H–Sn pair in polar HfO2 with H on a 3-fold site for Δμ(O) = −2 eV / VASP (PBEsol, Makov-Payne) / thermal trap depth (1st electron) 1.41 eV / relaxation energy E_rel of the first electron 1.04 eV / vertical trap depth of the first electron 2.45 eV / EB 0.325 eV